Calculated properties

Task: estimate the DFT-r2SCAN result for MgPd5 (R32).
Answer: calculated bandgap 0.00 eV

Task: estimate the r2SCAN+U result for KNiAlF6 (Imma).
Answer: calculated bandgap 5.20 eV